Simulation summary

Sr<sub>2</sub>Pd<sub>3</sub>AgAl<sub>4</sub> (No. 115) by r2SCAN -> resistivity times mean free path along worst axis 22.8 ×10⁻¹⁶ Ω m²
SrCoNi<sub>2</sub> (No. 166) by r2SCAN -> resistivity times mean free path along worst axis 35.2 ×10⁻¹⁶ Ω m²